According to TASK, the V_O + 2H defect close to the interface of SiO2 on the polar faces of GaN (1.4 Å into amorphous SiO2 from interface 2 (N face, (000-1), of GaN)) (remark: one site in one model; a metastable level in HSE06; the same calculation in HSE06 missed its lab check) has a transition level above valence band of GaN (+1/0) of 1.30 eV.
At the r2SCAN level, nitrogen vacancy near the Si3N4/GaN(1-100) interface (3-coordinated site (all Si) in amorphous Si3N4, 5.2 Å away from interface 2) (remark: one site in one model; its rebonding leaves an atom further out short of a bond; the same calculation in HSE06 missed its lab check) shows a transition level above valence band of GaN (+3/+1) of 1.95 eV.
At the TASK level, an N vacancy with added H near the Al2SiO5/GaN(0001) interface (in the GaN, 0.8 Å away from interface 2 with Al2SiO5, nitrogen face (000-1)) (remark: one site in one model; one charge is only metastable; its depth differs with its charge; the same calculation in HSE06 missed its lab check) shows a transition level above valence band of GaN (0/-1) of 3.43 eV and a transition level above valence band of GaN (-1/-2) of 3.89 eV.
At the TASK level, oxygen vacancy near the HfO2/GaN(0001) interface (interface 2, GaN (000-1) (N face)/amorphous HfO2, d = 1.9 Å into the HfO2, site bonded to 2 Hf atoms) (remark: one site in one model; a metastable level in HSE06; the same calculation in HSE06 missed its lab check) shows a transition level above valence band of GaN (0/-1) of 3.11 eV.
According to TASK, an N vacancy with added 2 H near the interface of pseudomorphic Al0.25Ga0.75N on GaN(0001) (1.6 Å into the GaN from interface 1, the Ga face, (0001), of GaN against Al0.25Ga0.75N) (remark: one site in one model; one charge is only metastable; its depth differs with its charge; the same calculation in HSE06 missed its lab check) has a transition level above valence band of GaN (+2/+1) of -0.85 eV.
At the TASK level, C on N's site with added H near the interface of Al2O3 on GaN(0001) (in the GaN, 1.5 Å away from interface 1 with Al2O3, gallium face (0001)) (remark: one site in one model; a metastable level in HSE06; its depth differs with its charge; the same calculation in HSE06 missed its lab check) shows a transition level above valence band of GaN (+1/0) of 0.00 eV.
At the r2SCAN level, Ga vacancy near the interface of coherently strained Al0.5Ga0.5N on GaN(0001) (Al0.5Ga0.5N side of interface 2, which is the N-polar (000-1) face of GaN, 1.0 Å in, 4 N nearest neighbours) (remark: one site in one model; one charge is only metastable; the defect moves or rebonds away from this site; a broken-symmetry spin state; the same calculation in HSE06 missed its lab check) shows a transition level above valence band of GaN (+2/+1) of -0.58 eV.